* AcCl (P63/mmc): r2SCAN+rVV10 formation energy from the elements -1.81 eV per atom
* trigonal LuAlCO (P-3m1): r2SCAN formation energy from the elements -1.88 eV per atom
* LiMnS2 (I41/amd): r2SCAN formation energy from the elements -1.15 eV per atom
* MoZn9 (R-3m): r2SCAN formation energy from the elements 0.02 eV per atom